ordered In0.5Ga0.5N (space group No. 115), temperature: 300, doping: 20 | scattering in proportion to the density of states in r2SCAN with spin-orbit coupling | thermoelectric power for 10²⁰ holes/cm³ at 300 K in the DOS scattering model: 97 μV/K